Formula & Symmetry & System & Functional & Remark & Result & expt. \\
\hline
Al$_4$CO$_4$ (aluminum tetraoxycarbide) & Cmc2$_1$ & Ge-on-O substitution (Ge$_{O}$) (site 2 of 3), 1 out of 16 & RS-DDH & doubtful & computed largest E$_g$ near the Fermi energy 1.498 eV & - \\
Zr$_2$N$_2$O (101) & I4/mmm & thickness t = 11.3 Å & GAM & - & electron affinity 2.83 eV & - \\
Nb$_4$AuSiC$_2$ (11$\bar{2}$0) & P$\bar{6}$m2 & thickness t = 6.3 Å & DFT-r2SCAN & - & E$_{surf}$ 2.36 J/m^2 & - \\
Rh2InSn & I4/mmm & (100) surface, 6.5 Å film & DFT-PBEsol & - & density of states N(E) averaged over approximately E$_F$ ± 0.2 eV 0.700 states/eV per atom & - \\
Ag$_6$Cu (11$\bar{2}$0) & R$\bar{3}$ & thickness t = 11.2 Å & DFT-HSE06 & - & electron work function 4.05 eV & - \\
LaIr$_2$B$_2$C (100) & I4/mmm & thickness t = 3.8 Å & v2-sregTM & - & electron work function 4.15 eV & - \\
Ta3W & - & (110) film, about 9 Å thick, with Mo for the outermost W & HISS & - & electron work function 4.90 eV & - \\
Co & Fm-3m & - & TM & - & net magnetic moment μ 1.68 μB per atom & saturation moment per atom 1.8 μB (fcc) \\
NaFeP & P4/nmm & - & DFT-r2SCAN & doubtful: it includes the strain energy of another functional's geometry & E$_{form}$ -0.40 eV per atom & - \\
CaRuFeSi$_2$ & I$\bar{4}$m2 & Co-on-Fe substitution (Co$_{Fe}$), 1 out of 5 & DFT-r2SCAN & - & lattice constant a 3.972 Å; lattice parameter c 10.27 Å; average distance from the dopant site to its 4 nearest neighbors 2.276 Å; relative change in volume per atom 0.846 % & - \\
Hf2ZrS4Se2 & P3m1 & - & SOGGA & - & computed largest E$_g$ near the Fermi energy 0.493 eV; computed E$_{LUMO}$ − E$_{HOMO}$ 0.493 eV & - \\
Cd$_4$SnS$_4$Se & R3m & - & DFT (LDA) & doubtful: it includes the strain energy of another functional's geometry & E$_{form}$ -0.61 eV per atom & - \\
Nb$_3$WMo$_4$ & P4/mmm & Ti-on-W substitution (Ti$_{W}$), 1 out of 4 & DFT-HSE06 & doubtful & substitution energy 0.03 eV & - \\
Pb$_3$SnSeTe$_3$ & Pmm2 & neutral Te self-interstitial (Te$_{i}$), relative to the pure elements, supercell of 32 atoms & DFT (LDA) & - & ΔE$_f$ 1.81 eV & - \\
Ag$_2$MnGeS$_4$ & I$\bar{4}$ & neutral Mn-site vacancy (V$_{Mn}$), 32-site supercell & DFT-PBEsol & doubtful: the moment doesn't fit the electron count, so bands are partly filled on this k-mesh & total magnetization of the cell 3.776 μB; largest local magnetic moment (spin contribution) 3.860 μB & - \\
LaHf$_2$Pd$_9$ & P4/mmm & vanadium-on-Hf substitution, 1 out of 4 & PET-OMat-S (machine-learned potential) & - & substitution energy 2.71 eV & - \\
Hf$_4$SiP & P4/mcc & Zr-on-Hf substitution (Zr$_{Hf}$), 1 out of 16 & DFT-PBEsol & - & density of states N(E) averaged over approximately E$_F$ ± 0.4 eV 0.404 states/eV per atom & - \\
CdI2 & - & sheet & HISS & - & computed largest E$_g$ near the Fermi energy 3.881 eV; computed E$_{LUMO}$ − E$_{HOMO}$ 3.881 eV & - \\
Sr$_6$PdZn & P$\bar{3}$1c & Ag-on-Pd substitution (Ag$_{Pd}$), 1 out of 4 & DFT-HSE06 & - & density of states N(E) averaged over approximately E$_F$ ± 0.4 eV 0.798 states/eV per atom & - \\
SrAu6Si & R-3m & (10-10) surface, 9.7 Å film & DFT-HSE06 & doubtful: it includes the strain energy of another functional's geometry & E$_{surf}$ 0.51 J/m^2 & - \\
Sc2Ru3Al & Cmmm & (010) surface, 6.6 Å film & DFT-PBEsol & doubtful & density of states N(E) averaged over approximately E$_F$ ± 0.2 eV 1.211 states/eV per atom & - \\
ordered BaPd$_3$Ga$_{0.5}$Al$_{0.5}$ & R$\bar{3}$ & - & DFT-PBEsol & - & lowest Γ-point phonon frequency excluding acoustic modes (imaginary reported as negative) 50.24 cm^-1 & - \\
Rb$_2$CaZn$_2$Se$_3$S & Cm & - & DFT-r2SCAN & - & arithmetic mean of the Voigt and Reuss shear moduli 17.45 GPa; E$_{Hill}$ 43.39 GPa; energy of mixing ΔE$_{mix}$ (reference states: Rb$_2$CaZn$_2$Se$_4$ and Rb$_2$CaZn$_2$S$_4$, both in space group C2/m) 9.725 meV per atom; VRH Poisson's ratio 0.243; polycrystalline longitudinal sound velocity 3.540 km s⁻¹; shear sound speed (polycrystalline) 2.062 km s⁻¹ & - \\
Li2CeN2 & P-3m1 & - & N12 & - & V/N 11.9 Å³/atom & - \\